Simulation summary

Calculations on Zr in place of one Ru atom 4.2 Å below the Ru(0001) surface with rev-vdW-DF2 yield a h_Zr above the clean-surface top atomic plane of -4.17 Å, a shift of Zr from its lattice site of 0.02 Å, a r(Zr–nearest Ru) of 2.72 Å, a Zr Bader charge of 1.40 e and a Δr_max (host atoms) of 0.11 Å.
Calculations on one V atom on free-standing pristine monolayer 1H-MoSe2 (where it lands) with r2SCAN+rVV10 yield a Bader charge on the V atom of 0.93 e, a Hirshfeld spin moment of V of 3.25 μB, a M_tot of 5 μB, a distance of closest approach between V and Se atoms of 2.41 Å and a distance of closest approach between V and Mo atoms of 2.94 Å.
Calculations on an ordered monolayer of the aminosilane C15H35NSi (O-H* + R-SiMe2(NMe2) → O-SiMe2R* + HNMe2, R = undecyl) on β-Si3N4(0001) with 6.0 OH and 6.0 NH per nm² (2 molecules per nm², 1 per cell) with optB88-vdW on rev-vdW-DF2 geometries (remark: this kind of calculation missed its lab check; such changes were mostly too negative) yield a surface-dipole contribution to the work function change on coating (vacuum-level step, no band bending) of -1.01 eV.
Calculations on Ti at the Al position (Ti(Al)) in 2H-AlN (neutral charge state with 1 unpaired electron) with DFT (PBEsol) (remark: the force constants are rough; sensitive to a small gap between the defect's levels) yield a Ti self-force constant along the softest principal axis of 10.8 eV/Å², an intermediate principal on-site spring constant k_mid of titanium of 14.4 eV/Å² and an on-site IFC of Ti (stiffest axis) of 26.1 eV/Å².